{"compound": "tetragonal BiOF(001) on a tetragonal BaTiO₃(100) substrate", "method": "r2SCAN+rVV10", "work of interfacial separation [J/m2]": 0.701, "shortest distance across the interface [Å]": 2.18, "interfacial dipole energy [eV]": -1.01}
{"compound": "tetragonal Ba₂ZrO₄(110) on a tetragonal MgF₂(110) substrate, fit 3", "method": "r2SCAN+rVV10", "work of interfacial separation [J/m2]": 1.15, "shortest distance across the interface [Å]": 1.94, "interfacial dipole energy [eV]": -0.586}
{"compound": "B3 AlSb(110) on a t-HfO₂(100) substrate", "method": "r2SCAN+rVV10", "work of interfacial separation [J/m2]": 1.16, "shortest distance across the interface [Å]": 1.76, "interfacial dipole energy [eV]": 2.51}
{"compound": "C11b TaNi₂(110) on a hexagonal ZnS(0001)A [4H polytype] substrate", "method": "r2SCAN+rVV10", "remark": "this method failed a lab check: work of separation", "work of interfacial separation [J/m2]": 1.97}
{"compound": "face-centered cubic Au(111) on a fcc Ni(111) substrate", "method": "r2SCAN+rVV10", "work of interfacial separation [J/m2]": 3.00, "shortest distance across the interface [Å]": 2.51, "contact potential difference Φ(Au) − Φ(Ni) [eV]": 0.388}
{"compound": "Fm-3m Mg2Si(111) on P-4m2 Ga2AsP(100) [zincblende (110)]", "method": "r2SCAN+rVV10", "work of interfacial separation [J/m2]": 0.864, "shortest distance across the interface [Å]": 2.45, "interfacial dipole energy [eV]": -1.67}
{"compound": "Cmc21 K2Se3(110) on Fm-3m PoO2(111)", "method": "r2SCAN+rVV10", "work of interfacial separation [J/m2]": 0.525, "shortest distance across the interface [Å]": 2.68, "interfacial dipole energy [eV]": -0.752}
{"compound": "P63/mmc CuAlO2(10-10) on Pm-3m KZnF3(100)", "method": "r2SCAN+rVV10", "work of interfacial separation [J/m2]": 1.05, "shortest distance across the interface [Å]": 1.87, "interfacial dipole energy [eV]": 1.21}
{"compound": "trigonal Ge₂Sb₂Te₅(0001) on a cubic HfO₂(111) substrate", "method": "r2SCAN+rVV10", "work of interfacial separation [J/m2]": 0.316, "shortest distance across the interface [Å]": 3.29, "interfacial dipole energy [eV]": -0.0356}
{"compound": "cubic LaRh₂(100) on a hexagonal Zr₅Ge₃(101̄0) substrate", "method": "r2SCAN+rVV10", "work of interfacial separation [J/m2]": 3.51, "shortest distance across the interface [Å]": 2.42, "contact potential difference Φ(LaRh₂) − Φ(Zr₅Ge₃) [eV]": 0.408}
{"compound": "Fm-3m Ag(111) on Cmc21 Rb2S3(110)", "method": "r2SCAN+rVV10", "remark": "this method failed a lab check: work of separation", "work of interfacial separation [J/m2]": 0.479}
{"compound": "F-43m GaSb(110) on Fd-3m ZnCr2O4(110)", "method": "r2SCAN+rVV10", "work of interfacial separation [J/m2]": 1.37, "shortest distance across the interface [Å]": 1.89, "interfacial dipole energy [eV]": -0.334}